PET-MAD-S 1.6 (machine-learned potential) gives hcp Mg (space group P63/mmc) a bulk elastic modulus of 38 GPa. As measured, it has a bulk modulus of 35.6 GPa (polycrystal).
PET-OMAD-S (machine-learned potential) predicts that antifluorite GeMg2 (space group Fm-3m) (at 3 GPa) has a bulk elastic modulus of 58 GPa. In experiments on GeMg2 (Fm-3m) at ambient pressure, the bulk modulus is 54.6 GPa (Voigt average from measured stiffnesses).
PET-MAD-S 1.6 (machine-learned potential) predicts that the calcium copper nitride CaCuN (space group P63/mmc) has a bulk elastic modulus of 112 GPa.
GGA-PBEsol predicts that GeSiC2 (space group P-4m2) (+1% biaxial strain in the (100) plane) has a bulk elastic modulus of 190 GPa.